DFT results

The (010) surface of InAlSb2 in Cm (11.5 Å film) was studied in DFT-PBE (remark: doubtful), where its density of states within about 0.2 eV of the Fermi level equals 0.456 states/eV per atom. Within DFT-PBEsol, the (0 1 0) face of NiFeB$_2$ in Amm2 (film thickness 5.7 Å) is found to have a work function of 4.8 eV.